First-principles data

Calculations on Sc3UCo6Ge2 (space group P3m1, no. 156) ((0001) biaxial strain, ε∥ = +3%, ε⊥ = 0) with SCAN+rVV10 yield a calculated band gap of 0.00 eV.
Calculations on InAlPSb (space group R3m, no. 160) with MS2 yield a calculated band gap of 0.00 eV.
With HISS, we obtain for NaUO3 (space group Pm-3m) a calculated band gap of 5.10 eV.
Calculations on Fe3Cu (space group Pmm2, no. 25) with r2SCAN+rVV10 yield a calculated band gap of 0.00 eV.
With r2SCAN, we obtain for inverse Heusler Ti2FeGa a calculated band gap of 0.00 eV.
With HISS+SOC, we obtain for C30H20OS (space group P-1, no. 2) a calculated band gap of 1.98 eV.
With HSE06, we obtain for BaZrF6 (barium hexafluorozirconate) (space group Fm-3m, no. 225) ((110) biaxial strain, ε∥ = -2.25%, ε⊥ = 0) a calculated band gap of 9.27 eV.
Calculations on CuZnHgBSe4 (space group I-4, no. 82) with AM05 yield a calculated band gap of 0.48 eV.